According to PBEsol at r²SCAN's lattice, interstitial Al in alpha-Al2O3 [R-3c] (charge -1, C1 symmetry) (remark: the structure may be metastable in r2SCAN) has a mean distance from Al to 3 O neighbours (for the defect's Al) of 1.918 Å.